{"formula": "rhombohedral CdSnSb2", "sg": "R3m, No. 160", "case": "under biaxial strain of -4.5% in the (0001) plane, other dimensions fixed", "xc": "SevenNet-l3i5 (machine-learned potential)", "E_strain [meV per atom]": 40.03, "average in-plane stress (σ_xx + σ_yy)/2 (tensile > 0) [GPa]": -4.333}
{"formula": "rhombohedral MgSiN2", "sg": "R3m, No. 160", "case": "-3% equibiaxial strain in (0001)", "xc": "PET-OMat-S+D3(BJ) (machine-learned potential)", "E_strain [meV per atom]": 25.23, "average in-plane stress (σ_xx + σ_yy)/2 (tensile > 0) [GPa]": -13.32}